RPBE//rev-vdW-DF2 run on reaction W(Cp)* + O* → W(cyclo[CCHCHCHCH])* + OH* on W(110) finished: activation energy relative to the separately adsorbed reactants = 1.76 eV
a collision-limit estimate on ωB97M(2)//PBE0-D3(BJ) run on gas-phase reaction La(OSiMe3)3 → La(OSiMe3)2 + OSiMe3 (remark: not checked against measurements) finished: upper bound on log10(k∞/s⁻¹) at 200 °C = -37.8, upper bound on log10(k∞/s⁻¹) at 300 °C = -27.7, upper bound on log10(k∞/s⁻¹) at 400 °C = -20.5
HSE06 run on baddeleyite (zirconium oxide), S_O defect, on the O site with 3 Zr neighbours at a mean 2.09 Å, net spin 1 μB at charge +1 and 0 μB at charge 0 (remark: it has rearranged away from the named sites; one charge is never the lowest (negative U); such barriers missed their lab check, and real ones can be far lower) finished: classical barrier for electron capture at charge state +1 (configuration-coordinate diagram) = 0.81 eV, Marcus barrier for electron capture in charge state +1 = 1.20 eV
optB88-vdW//rev-vdW-DF2 run on SiH2Cl2/CoSi2(110) with mixed Co/Si termination (remark: the same calculation in rev-vdW-DF2 missed its lab check; some starts fell apart, so it may be short-lived) finished: adsorption energy ΔE_ads (exothermic negative) = -0.50 eV, formation energy (gas-phase references: HCl, SiH4, H2) = -2.15 eV
r2SCAN on HSE06 geometries run on diamond cubic silicon, O_i–N_i, charge 0, spin 1/2, about Cs symmetry, nucleus: N with 3 Si at 1.72 to 1.75 Å, part of the defect, 1.72 Å from the atom with the most spin (remark: this charge is never the stable one) finished: quadrupolar coupling constant CQ for nitrogen-14 = -2.08 MHz, N↑ − N↓ in the atom's Voronoi cell = 0.021 electrons
r2SCAN run on 4H-silicon carbide in #186, Ga_C defect, on the 2b site with 4 Si neighbours at a mean 1.88 Å (remark: may be far off, from a poor partition) finished: gallium Bader net charge at a total defect charge of +3 = -0.30 e, gallium Bader net charge at a total defect charge of 0 = -0.71 e, gallium Bader net charge at a total defect charge of -1 = -0.75 e
r2SCAN run on O-vacancy defect near the interface of an amorphous SiO2 film on amorphous InGaZnO4, 5.6 Å into the amorphous SiO2 from interface 1 (remark: one site in one model; one charge is only metastable; the same calculation in HSE06 missed its lab check) finished: (+2/+1) charge transition level above the VBM of amorphous InGaZnO4 = 2.42 eV, (+1/0) charge transition level above the VBM of amorphous InGaZnO4 = 2.85 eV
ωB97X-D3(BJ) run on gaseous BaF, name: barium monofluoride finished: r(Ba-F) = 2.163 Å
PBE0-D3(BJ) run on gas-phase reaction PbH4 → PbH2 + H2 finished: magnitude of the imaginary frequency at the transition state = 1194 cm⁻¹, shortest Pb-H distance in the transition state (breaking bond) = 1.758 Å, longest Pb-H distance in the transition state (breaking bond) = 1.954 Å, interatomic distance of the forming hydrogen-hydrogen bond in the transition structure = 1.527 Å
transition-state theory on optB88-vdW//r2SCAN+rVV10 run on amorphous TiO2 with 4.1 OH per nm², reaction O-H* + MoO2Cl2 → O-MoO2Cl* + HCl, 1.46 nm² cell, gas at 10 Pa (remark: not checked against measurements; one patch of a glass that a learned potential made) finished: kB T² d ln k_des/dT for the gaseous product at 250 °C = 0.41 eV, common logarithm of k_des in s⁻¹ for the volatile product at 250 °C = 11.3
LAK ΔSCF on r2SCAN geometries run on TaN(001)/amorphous SiO2/TaN(001) with an excess of 4.0 O atoms nm⁻², Ta atom (bonded to 6 N at 2.15 to 2.23 Å and 1 Ta at 2.73 Å; 2.3 Å into the electrode from the electrode's outer plane) in a stack (remark: atoms' shifts narrowly missed their lab check; one small model of the interface) finished: Ta 4f core-level shift relative to the free TaF5 molecule (solid BE from EF, molecular BE from E_vac) = -11.95 eV, Ta 4f core-level shift relative to the mean binding energy inside the electrode = -0.22 eV
r2SCAN+rVV10 run on free-standing (110) film of 16 cation layers cut from zinc blende (F-43m) AlN, indexed on a 4.4 × 4.4 × 4.4 Å cell, bare (remark: this method missed its lab check) finished: cation layer 7–8 spacing change vs. bulk (layer 1 at surface, avg. of both sides) = 0.0 %, cation layer 8–9 spacing change vs. bulk (layer 1 at surface, avg. of both sides) = 0.0 %